Simulation summary

Calculations on monoclinic Sn2Ge6S4Te3Se (space group Cm) with r2SCAN (remark: doubtful: it includes the strain energy of another functional's geometry) yield a mixing energy relative to SnGe3S2Se2 and SnGe3S2Te2 in the R3m structure of 1.162 meV per atom.